DFT results

We ran HSE06 on a regular C-C bond with added N near the SiO<sub>2</sub>/4H-SiC interface (polar faces, model 4) (4H-SiC(0001) Si-face/SiO<sub>2</sub>, interface no. 1, 1.1 Å on the semiconductor side) (remark: one site in one model; the passivant doesn't stay bonded at the defect; the defect moves or rebonds away from this site; this method missed its lab check) and found that its C-13 Fermi contact hyperfine constant A<sub>iso</sub> of the most spin-polarized atom, charge state 0 is 269.0 MHz.